Computed values

Calculations on F trapped at a vacancy of Ni in Ni2Al3 (P-3m1) (F in 2-fold Al coordination) with DFT (r2SCAN) yield a shortest F-Al distance of 1.77 Å and a distance of F from the nearest ideal Ni site (a vacated one) of 1.09 Å.